Calculated properties

PBE predicts that Mn3Co (Pm-3m) (remark: doubtful) has a heat of formation of 0.04 eV atom⁻¹.

r2SCAN+rVV10 predicts that Ge2BiSb3Te8 (Pm) (remark: doubtful: it includes the strain energy of another functional's geometry) has a heat of formation of -0.12 eV atom⁻¹.

LDA gives PtZnAl4 (I422) a heat of formation of -0.40 eV atom⁻¹.

SevenNet-0 (machine-learned potential) gives ordered RuP0.5As0.5 (Pmn21) a heat of formation of -0.45 eV atom⁻¹.

r2SCAN predicts that Mn2SeSO8 (Amm2) has a heat of formation of -1.50 eV atom⁻¹.

PBEsol predicts that ScGaIn2O6 (R3) has a heat of formation of -2.20 eV atom⁻¹.

LDA predicts that AlGaO3 (R3c) has a heat of formation of -2.81 eV atom⁻¹.

PBE predicts that BaSr7Zn4S12 (Pm) has a heat of formation of -1.66 eV atom⁻¹.